First-principles data

| formula | symmetry | case | theory | remark | mean atomic volume [A^3/atom] |
|---|---|---|---|---|---|
| AlMoV2 | P4_2/mmc, no. 131 | - | DFT-PBEsol | - | 14.0 |
| Ag6SeO6 | R-3, no. 148 | - | PET-OMat-S (machine-learned potential) | - | 14.5 |
| Pt4Rh3 | Immm, no. 71 | at a pressure of 4 GPa | DFT-PBEsol | - | 14.2 |
| Ba4Sr3MgGe4 | Pm | - | DFT-PBEsol | - | 33.1 |
| pyrite-type GeN2 | Pa-3, no. 205 | (001) in-plane biaxial strain of +1% | DFT-PBEsol | - | 8.7 |
| ScNaTe2 | P6_3/mmc, no. 194 | - | DFT (LDA) | - | 27.2 |
| HgGaBr4 | P-1 | - | rev-vdW-DF2 | - | 31.2 |
| NbV2CrN4 | I-4m2, no. 119 | - | DFT-PBEsol | doubtful | 9.1 |
| CaLiSb2 | I4/mmm | - | PET-OMAD-S (machine-learned potential) | doubtful: it relaxed to a cell whose proportions differ from the given one's by over 8% | 25.4 |
| MoZrSe2Te2 | P-3m1, no. 164 | - | rev-vdW-DF2 | - | 24.8 |
| AlCo2Mn | P4/mmm, no. 123 | - | PET-OMat-S (machine-learned potential) | - | 11.5 |
| Zr3S2Te4 | P3m1, no. 156 | - | r²SCAN+D3(BJ) | - | 28.1 |
| In2AlCu3Rh6 | C2/m, no. 12 | - | DFT (r2SCAN) | - | 14.1 |
| NiCo3 | P-6m2, no. 187 | - | MEAM (force field) | - | 11.0 |
| Bi2Tl2Ca | P6_3/mmc, no. 194 | - | hybrid DFT (HSE06) | - | 36.4 |
| BiGaInCoLa | P-1, no. 2 | P-1 ordering | DFT-PBEsol | - | 23.5 |
| TaCs3SeTe3 | R3m, no. 160 | - | PET-OMat-S (machine-learned potential) | - | 49.3 |
| GaCuNi2 | P4/mmm, no. 123 | - | DFT-PBEsol | - | 11.3 |
| Nb2Lu2SiO9 | C2/m, no. 12 | - | SevenNet-0 (machine-learned potential) | - | 12.4 |
| ordered PbS0.4Se0.4Te0.2 | R3m, no. 160 | - | PET-OMat-S (machine-learned potential) | - | 29.8 |
| ordered Ti0.25Zr0.75S1.5Se0.5 | R-3m, no. 166 | - | WC | - | 22.4 |
| Pt2CoTi3Si3 | P3m1, no. 156 | (0001) in-plane biaxial strain of -2% | DFT-PBEsol | - | 15.7 |
| Cu3PdMg4 | P4/mmm, no. 123 | - | SevenNet-0 (machine-learned potential) | - | 15.7 |
| Y2SSe2 | R3m, no. 160 | - | rev-vdW-DF2 | - | 27.1 |